Simulation summary

| Crystal | System | Method | Result |
|---|---|---|---|
| transition state of the gas-phase ligand exchange Pt(CH3)2(cod) + BH3 → PtH(CH3)(cod) + BH2CH3 | singlet path; cod: 1,5-cyclooctadiene | ωB97X-D3(BJ) | forming B–C bond length 2.21 Å; Mayer's bond order for the nascent boron-carbon bond 0.34 |
| the gas-phase ligand exchange BCl3 + Al(CH3)3 → BCl2CH3 + Al(CH3)2Cl | - | ωB97X-D3(BJ) | B–C internuclear separation for the new bond in the first-listed product 1.56 Å; B-C Mayer BO (bond formed, product 1) 1.21; q_B (Hirshfeld, product 1) 0.18 e; interatomic distance R(Al-Cl) of the newly created bond in the second product 2.11 Å; Mayer bond order between the newly bonded Al and Cl atoms in the second product 1.14; Hirshfeld partial charge q(Al) in the second product 0.58 e |
| gaseous BMe2(NSi2H6)⁺ | doublet, cation of: (disilylamino)dimethylborane | ωB97X-D3(BJ) | centre-to-ligand B–C distance 1.570 Å; B-N internuclear distance 1.452 Å; angle between two B–C bonds 124 degrees; ∠C–B–N 118 degrees |
| gaseous BMe2(NHMe) | - | PBE0-D3(BJ) | central-atom-to-ligand B-C distance 1.582 Å; central-atom-to-ligand B-N distance 1.399 Å; intrinsic atomic orbital partial charge on the central boron 0.34 e; Bader charge of the central B atom 2.06 e |
| gaseous BMe(OtBu)⁺ | singlet, cation of: (tert-butoxo)(methyl)boron | ωB97X-D3(BJ) | centre-to-ligand B–C distance 1.512 Å; B-O internuclear distance 1.219 Å; ∠C–B–O 180 degrees |
| gaseous BMe2(NH2) | name: aminodimethylborane | ωB97X-D3(BJ) | centre-to-ligand B–C distance 1.584 Å; B-N internuclear distance 1.404 Å; angle between two B–C bonds 121 degrees; ∠C–B–N 120 degrees |
| gaseous B(CF3)⁻ | doublet, anion of: (trifluoromethyl)boron | ωB97X-D3(BJ) | B-C internuclear distance 1.637 Å |
| gaseous BMe2(OSiMe3) | - | PBE0-D3(BJ) | central-atom-to-ligand B-C distance 1.579 Å; central-atom-to-ligand B-O distance 1.359 Å; intrinsic atomic orbital partial charge on the central boron 0.50 e; Bader charge of the central B atom 2.14 e |
| gaseous BMeF | name: fluoro(methyl)boron | ωB97X-D3(BJ) | B-C internuclear distance 1.565 Å; B-F internuclear distance 1.318 Å; ∠C–B–F 122 degrees |
| gaseous [BPh3]2 | - | PBE0-D3(BJ) | central-atom-to-ligand B-C distance 1.560 Å; intrinsic atomic orbital partial charge on the central boron 0.24 e; Bader charge of the central B atom 2.00 e; M···M distance (M = central atom) 3.943 Å |
| gaseous B(CH2SiMe3)Cl2⁺ | doublet, cation of: dichloro(trimethylsilylmethyl)borane | ωB97X-D3(BJ) | centre-to-ligand B–C distance 1.577 Å; shortest B–Cl bond length (central atom to ligand) 1.718 Å; max. central atom-ligand distance d(B-Cl) 1.765 Å; minimum C-B-Cl angle 117 degrees; largest carbon–boron–chlorine bond angle 123 degrees; angle between two B–Cl bonds 120 degrees |
| gaseous BMe2(NHtBu)⁺ | doublet, cation of: (tert-butylamino)dimethylborane | ωB97X-D3(BJ) | centre-to-ligand B–C distance 1.560 Å; B-N internuclear distance 1.497 Å; angle between two B–C bonds 126 degrees; minimum C-B-N angle 117 degrees; largest carbon–boron–nitrogen bond angle 118 degrees |
| gaseous BMe2F | - | PBE0-D3(BJ) | central-atom-to-ligand B-C distance 1.562 Å; central-atom-to-ligand B-F distance 1.338 Å; intrinsic atomic orbital partial charge on the central boron 0.64 e; Bader charge of the central B atom 2.16 e |
| saddle point for the gas-phase Rh(CH2CHCH2)3 + BH3 → RhH(CH2CHCH2)2 + BH2CH2CHCH2 ligand-exchange reaction | reaction step 2 of 2 on the singlet potential energy surface | ωB97X-D3(BJ) | r(B–C) for the bond made in the reaction 1.56 Å; Mayer bond order (MBO) of the B–C bond created during the reaction 1.09 |
| gaseous BMe(NH3) | name: ammine(methyl)boron | ωB97X-D3(BJ) | B-C internuclear distance 1.582 Å; B-N internuclear distance 1.693 Å; ∠C–B–N 102 degrees |
| gaseous BMe2 | - | PBE0-D3(BJ) | central-atom-to-ligand B-C distance 1.544 Å; intrinsic atomic orbital partial charge on the central boron 0.25 e; Bader charge of the central B atom 1.37 e |